First-principles data

According to rev-vdW-DF2, cyclo-C(CH2CH3)(O)CHCHCHCH adsorbed on Ir(111) has a shortest O–Ir bond length between adsorbate and surface of 1.98 angstrom, a shortest C–Ir bond length between adsorbate and surface of 2.11 angstrom, a maximum C–C bond distance in the adsorbate of 1.56 angstrom and a carbon–oxygen bond length in the adsorbate of 1.41 angstrom.